Q: What does HSE06 hybrid DFT give for PdF₂ (space group Pbca, no. 61)?
A: The net magnetic moment is 0.00 μB per atom.

Task: estimate the r²SCAN+rVV10 result for CsCa₂Cl₅ (space group P1̄, no. 2).
Answer: bulk modulus 15 GPa

Task: estimate the r2SCAN meta-GGA result for RhBi₂ (space group P31m, no. 157).
Answer: formation energy -0.16 eV per atom

Q: What does r2SCAN meta-GGA give for interstitial He in CaHf7S12 (space group C2)?
A: The binding energy of one added He atom is -0.25 eV, the volume that one added He atom takes up is 10.7 Å³ and the change of the cell's net moment with one He atom added is 0.00 μB.

Q: What does r²SCAN+U give for LiMg₁₂Ni₄TcO₁₈ (space group P4/nmm, no. 129)?
A: The bulk modulus is 173 GPa.

Q: What does r²SCAN+rVV10 give for Mg8Hg3NbTe12 (space group P1)?
A: The net magnetic moment is 0.00 μB per atom.

Task: estimate the r2SCAN meta-GGA result for the CuSi (001) surface (space group Immm, no. 71).
Answer: adsorption energy of H2O by r2SCAN -0.32 eV

Q: What does r2SCAN meta-GGA give for Ba6CdNi2W3O18 (space group P-3m1)?
A: The largest atomic moment is 1.68 μB, the magnetisation is 0.00 T and the lead of parallel spins over the best other order is -10 meV per magnetic atom.

Task: estimate the r2SCAN meta-GGA result for MgGa₂GeP₄ (space group I4̄, no. 82).
Answer: shear modulus 45 GPa and Young's modulus 113 GPa

Q: What does r2SCAN meta-GGA give for Ac2HfS5 (space group Pnma)?
A: The shear modulus is 42 GPa and the Young's modulus is 107 GPa.

Q: What does HSE06 hybrid DFT give for ilmenite-type ZnSnO3 (space group R-3)?
A: The complexity factor of the electrons in HSE06 is 1, the electron mass in HSE06, in the lightest direction is 0.24 mₑ, the electron mass in HSE06, in the heaviest direction is 0.26 mₑ, the assured complexity factor of the electrons in HSE06 is 1, the assured density-of-states mass of the electrons in HSE06 is 0.24 mₑ and the least vertical distance from the electrons' band to the next, near its edge, in HSE06, up to 5 eV is 4.15 eV.

Task: estimate the HSE06 hybrid DFT result for Bi₂Si₄O₁₁ (space group P4₂/m, no. 84).
Answer: volume 16.9 Å³ per atom

Task: estimate the r2SCAN meta-GGA result for Sc4Te3Se (space group Cmmm).
Answer: net magnetic moment 0.00 μB per atom

Q: What does r2SCAN meta-GGA give for CaO (space group P63/mmc)?
A: The formation energy is -3.15 eV per atom.
As measured, CaO (cubic, Fm-3m) has a formation enthalpy of -635.1 kJ/mol (298 K).

Q: What does r²SCAN+rVV10 give for PdSiSe₃ (space group Pnnm, no. 58)?
A: The formation energy is -0.41 eV per atom.

Task: estimate the r²SCAN+rVV10 result for Sr6O5 (space group P-1).
Answer: bulk modulus 72 GPa

Q: What does r2SCAN meta-GGA give for the CaPtIn₂ (112) surface (space group Cmcm, no. 63)?
A: The work function is 3.87 eV.

Task: estimate the r²SCAN+rVV10 result for the BiIn₂O₃F₃ (101) surface (space group Pnma, no. 62).
Answer: surface energy 0.78 J/m²

Q: What does r2SCAN meta-GGA give for YUO₄ (space group Fddd, no. 70)?
A: The largest atomic moment is 0.89 μB, the magnetisation is 0.15 T and the lead of parallel spins over the best other order is 2 meV per magnetic atom.

Q: What does r2SCAN meta-GGA give for the NbCuAg (001) surface (space group P4/nmm, no. 129)?
A: The work function is 4.03 eV.

Task: estimate the r²SCAN+rVV10 result for MgCdS2 (space group Pna21).
Answer: density 3.52 g/cm³, energy above competing phases 25 meV/atom and cohesive energy 3.54 eV/atom

Task: estimate the r2SCAN meta-GGA result for Mo₂Pt (space group C2/m, no. 12).
Answer: formation energy -0.14 eV per atom

Task: estimate the r2SCAN meta-GGA result for the (001) surface of Na3LiMo6Se8 (space group P-1) (remark: may be polar).
Answer: surface energy 0.50 J/m²

Q: What does RPA, on RPBE's structures give for the URh₆Sn (001) surface (space group P4/mmm, no. 123)?
A: The adsorption energy of CO in the RPA is -1.48 eV.